DFT results

crystal & symmetry & system & method & remark & net spin moment of the cell [μB] \\
\hline
zinc blende scandium nitride & F-43m & neutral Li interstitial defect, 32-atom cell & DFT (PBE) & doubtful & 1.001 \\